Computed values

When CaI2 (#58) is calculated with GW (G0W0 from LDA), the calculated band gap is 5.54 eV. Measurements on CaI2 (P-3m1) find a band gap of 6.0 eV.